Formula; System; Theory; Remark; Result
unsupported (111) nanosheet comprising 5 cationic layers of orthorhombic Pca21-Hf0.5Zr0.5O2; adsorbed NH2⁻/H⁺ pairs at 1 per 45 Å² (anion on the positive face, cation on the negative), alternately stacked Hf and Zr planes, polar direction parallel to c; r²SCAN+rVV10; not checked against measurements; "mean cation–O bond length for 4-coordinate O on the positively polarized surface 2.19 Å; mean Bader charge qB of μ_4-O at the surface on the positive side of the polarization -1.35 e"
a free-standing (111) film of 5 cation layers cut from polar orthorhombic (Pca21) HfO2; polar axis c, with 2 × (O replaced by 2 F) on each face per 45 Å² cell; r²SCAN+rVV10; "not checked against measurements; it may have no barrier to the lower form; only metastable"; "mean bond length of oxygen with 4 cation neighbours on the negatively polarised face 2.18 Å; average Bader charge of O bonded to 4 cations at the negative polar face -1.34 e"
a free-standing (111) film of 5 cation layers cut from polar orthorhombic (Pca21) ZrO2; polar axis c, 1×2 cell, with 3 × (F⁻ added on the positive face and O replaced by F on the negative face) per 92 Å² cell; r²SCAN+rVV10; not checked against measurements; "mean cation–O bond length for 4-coordinate O on the positively polarized surface 2.19 Å; mean Bader charge qB of μ_4-O at the surface on the positive side of the polarization -1.34 e"